Calculated properties

compound	symmetry	experiment	functional	result
GdRu2	P6_3/mmc	-	HSE06+D3	spin magnetic moment μS on the gadolinium atom 7.19 Bohr magnetons; spin magnetic moment μS on the ruthenium atom 0.73 Bohr magnetons
GdIn3	Pm-3m	-	rVV10	spin magnetic moment μS on the gadolinium atom 7.01 Bohr magnetons
GdPt2	Fd-3m	-	LAK	spin magnetic moment μS on the gadolinium atom 7.14 Bohr magnetons
GdAlO3 perovskite	Pnma	ordered moment = 6.1 μB (for Gd, below 0.83 of the Néel temperature, neutron diffraction)	BLYP	spin magnetic moment μS on the gadolinium atom 6.80 Bohr magnetons
Gd5Si3	P6_3/mcm	-	r2SCAN0	spin magnetic moment μS on the gadolinium atom 7.35 Bohr magnetons
CsGdCdSe3	Cmcm	-	DFT (PBEsol)	spin magnetic moment μS on the gadolinium atom 6.88 Bohr magnetons
C15 GdAl2	-	-	DFT (LDA)	spin magnetic moment μS on the gadolinium atom 7.12 Bohr magnetons
Gd(NO3)(OH)2	P2_1	-	AM05	spin magnetic moment μS on the gadolinium atom 6.83 Bohr magnetons
Ba2GdNbO6	I4/m	-	DFT (r2SCAN)	spin magnetic moment μS on the gadolinium atom 6.84 Bohr magnetons
Ba3Gd2P4S16	Pbcn	-	B3LYP	spin magnetic moment μS on the gadolinium atom 6.99 Bohr magnetons
Ca4GdO(BO3)3	Cm	-	vdW-DF3-opt2	spin magnetic moment μS on the gadolinium atom 6.78 Bohr magnetons
Gd2O3	Ia-3	-	r2SCAN+rVV10	spin magnetic moment μS on the gadolinium atom 6.86 Bohr magnetons
GdCd4O(BO3)3	Cm	-	DFT (LDA)	spin magnetic moment μS on the gadolinium atom 6.75 Bohr magnetons
CsGdHgSe3	Cmcm	-	vdW-DF2	spin magnetic moment μS on the gadolinium atom 6.87 Bohr magnetons
BaGd2CuO5	Pnma	-	r2SCANh	spin magnetic moment μS on the gadolinium atom 6.89 Bohr magnetons; spin magnetic moment μS on the copper atom 0.68 Bohr magnetons
Gd3Ga5O12	Ia-3d	-	rVV10	spin magnetic moment μS on the gadolinium atom 6.83 Bohr magnetons
GdC2	I4/mmm	-	DFT (r2SCAN)	spin magnetic moment μS on the gadolinium atom 6.93 Bohr magnetons
GdFe3(BO3)4	R32	-	BLYP	spin magnetic moment μS on the gadolinium atom 6.82 Bohr magnetons; spin magnetic moment μS on the iron atom 3.78 Bohr magnetons
GdVO4	I4_1/amd	-	revPBE+D3	spin magnetic moment μS on the gadolinium atom 6.82 Bohr magnetons
GdSi	Pnma	-	B3LYP	spin magnetic moment μS on the gadolinium atom 7.14 Bohr magnetons
CsGdZnTe3	Cmcm	-	DFT (PBEsol)	spin magnetic moment μS on the gadolinium atom 6.89 Bohr magnetons
orthorhombic GdMnO3	-	-	vdW-DF3-opt2	spin magnetic moment μS on the gadolinium atom 6.76 Bohr magnetons; spin magnetic moment μS on the manganese atom 3.22 Bohr magnetons
GdPdBi	F-43m	-	vdW-DF2	spin magnetic moment μS on the gadolinium atom 6.92 Bohr magnetons
GdPd	Cmcm	-	AM05	spin magnetic moment μS on the gadolinium atom 6.96 Bohr magnetons